DFT results

With r²SCAN, we obtain for the (001) surface of Ba3Te4O11 [P-1] (ending in Te over BaO3) an E_surf of 0.45 J/m². Calculations on the point defect H_i in ordered Mg0.5Cd0.5Te [Pmc2_1, No. 26] (growth conditions most conducive to defect formation) with r2SCAN+rVV10 with HSE06 band edges yield an E_form at the VBM (q = +1) of 0.86 eV and an E_form at the VBM (q = -1) of 3.28 eV.